Calculated properties

- Ag3AsSe4 [Pmn21], no spin: r2SCAN+rVV10 mean atomic volume 24.6 A^3/atom
- BeSiSb2 [I-42d], (116) surface: r2SCAN surface energy σ 0.81 J m⁻²